We ran r2SCAN+rVV10 on the 180° (010) wall between ferroelectric domains of Pca21 orthorhombic HfO$_2$ (with the tetragonal pattern reversed and the polar layers shifted by half a cell, strained across the polar axis by 0% along a and +1.5% along b) (remark: not checked against measurements) and found that its change in polarization across the wall (with oxygen staying in its cation tetrahedron) is 103.8 μC/cm² and its expansion across the wall is 4 pm.